Task: estimate the HSE result for SrC2 in Immm.
Answer: calculated least direct gap 4.17 eV and calculated band gap with spin-orbit coupling 3.92 eV

Task: estimate the HSE result for SnTmRbCl6 in P312 (remark: 4f levels left out).
Answer: calculated least direct gap 4.88 eV, calculated band gap with spin-orbit coupling 4.61 eV and calculated least direct gap with spin-orbit coupling 4.61 eV

Q: What does GW (G₀W₀@r²SCAN) give for NbFeMn2O6 in R3?
A: The calculated least direct gap is 2.23 eV, the calculated band gap with spin-orbit coupling is 2.18 eV, the quasiparticle weight at valence top is 0.67 and the quasiparticle weight at conduction bottom is 0.60.

Q: What does r²SCAN give for CuAuIn2S4 in Fmm2?
A: The calculated least direct gap is 0.96 eV and the calculated band gap with spin-orbit coupling is 0.97 eV.

Q: What does HSE give for Al2HgCaBr8 in R-3?
A: The calculated least direct gap is 3.86 eV, the calculated band gap with spin-orbit coupling is 3.76 eV and the calculated least direct gap with spin-orbit coupling is 3.87 eV.

Q: What does HSE give for Ti3Ra3O8 in P-1?
A: The calculated least direct gap is 0.82 eV.

Task: estimate the HSE result for TmSm2Cs3Se6 in C2/m (remark: 4f levels left out).
Answer: calculated least direct gap 3.00 eV

Task: estimate the r²SCAN+rVV10 result for NpTlRbBr6 in P-31c.
Answer: calculated least direct gap 1.58 eV

Task: estimate the HSE result for NiFrPS4 in I4/mcm.
Answer: calculated least direct gap 3.10 eV, calculated band gap with spin-orbit coupling 2.99 eV and calculated least direct gap with spin-orbit coupling 3.09 eV

Task: estimate the HSE result for YKC8O8 in P4/mcc.
Answer: calculated least direct gap 3.81 eV and calculated band gap with spin-orbit coupling 3.71 eV

Task: estimate the HSE result for Hg-1212 (Hg1212).
Answer: calculated least direct gap 2.39 eV and calculated band gap with spin-orbit coupling 1.48 eV

Q: What does HSE give for C6H8N2O3 in P-1?
A: The calculated least direct gap is 3.97 eV and the calculated band gap with spin-orbit coupling is 3.96 eV.

Q: What does r²SCAN+rVV10 give for Ba2AsS3Br in Pnma?
A: The calculated least direct gap is 2.94 eV.

Q: What does r²SCAN+U give for Ni3NaO6 in C2/m?
A: The calculated least direct gap is 0.94 eV.

Task: estimate the HSE result for VNaIO6 in P312.
Answer: calculated least direct gap 2.89 eV and calculated band gap with spin-orbit coupling 2.80 eV

Task: estimate the HSE result for PbInBr2Cl in Cmcm.
Answer: calculated least direct gap 2.80 eV, calculated band gap with spin-orbit coupling 2.32 eV and calculated least direct gap with spin-orbit coupling 2.32 eV